Q: What does Boltzmann equation in the hybrid HSE06 give for chalcopyrite AgGaSe2 [I-42d] (temperature: 300)?
A: The average κL at 300 K (HSE06, BTE) is 1.21 W m⁻¹ K⁻¹, the min. principal κL (300 K, BTE, HSE06) is 1.17 W m⁻¹ K⁻¹, the max/min LTC anisotropy at 300 K (DFT-HSE06 + BTE) is 1.06, the phonon ⟨Γ/ω⟩ at 300 K (HSE06, BTE) is 4.00 % and the HSE06 BTE fraction of phonon thermal conductivity arising from intermode tunneling at 300 K is 9.00 %.
Measurements on it find a thermal conductivity of 1 W/(m K) (chalcopyrite).

Task: estimate the r²SCAN result for the scandium osmium silicide ScOsSi [Pnma, no. 62] (non-spin-polarized).
Answer: density 9.08 g cm⁻³, cohesive energy of the solid 6.43 eV atom⁻¹ and density of states at the Fermi level 0.845 per eV per atom

Task: estimate the r²SCAN+rVV10 result for Sc4AsTe3 [Cmmm, no. 65].
Answer: E_f -1.41 eV atom⁻¹

Task: estimate the TASK result for the yttrium indium oxide Y3InO6 [Ia-3, no. 206].
Answer: computed difference between the minimum direct gap and the fundamental gap with the TASK functional 0.07 eV

Task: estimate the r²SCAN result for MnIrO4 [I41md].
Answer: G 112 GPa and E 294 GPa

Q: What does isotropic Eliashberg theory in r²SCAN give for ScNiSi [Pnma]?
A: The isotropic Eliashberg Tc (r2SCAN, SOC-corrected where applicable) is 0.1 K.

Q: What does r²SCAN give for the scandium zirconium carbide Sc2ZrC2 [R-3m, no. 166]?
A: The atomic volume is 16.3 Å^3/atom.

Task: estimate the r²SCAN+U result for the magnesium tin oxide Mg2Sn3O8 [P63mc, no. 186].
Answer: G 63 GPa and E 163 GPa